Computed values

Formula; System; Theory; Remark; Direct MPE hole capture cross section at 300 K (initial charge 0) [cm²]
monoclinic HfO2; defect pair of an Al dopant on a Hf site and an Al dopant on a Hf site, μ_tot(q = +1) = 1 μB, μ_tot(q = 0) = 0 μB; DD-r2SCAN + one-dimensional multiphonon theory with HSE06 coupling; "the same atoms are lower as another defect; the host also self-traps holes; from an extrapolated curve; near or past the s-wave limit, so it only shows fast capture; such values missed their lab check badly, and real capture can be far faster"; 1.6e-14
hexagonal GaN; defect pair of a N monovacancy and a Mg dopant on a Ga site, μ_tot(q = +1) = 1 μB, μ_tot(q = 0) = 0 μB; HISS + one-dimensional multiphonon theory with HSE06 coupling; "one charge is never the lowest (negative U); from an extrapolated curve; such values missed their lab check badly, and real capture can be far faster"; 2.7e-15